Task: estimate the DFT-r2SCAN result for Li3TbY2S6 [C2/m, #12].
Answer: ΔH_f -2.12 eV/atom

Task: estimate the DFT-r2SCAN result for Ni3Au2Sn2 [R-3m].
Answer: ΔH_f -0.05 eV/atom

Task: estimate the DFT-r2SCAN result for NiPd6Ga2 [Fmmm, #69].
Answer: ΔH_f -0.42 eV/atom

Q: What does DFT-r2SCAN give for Ba4Ga3Ge [Pmm2, #25]?
A: The ΔH_f is -0.53 eV/atom.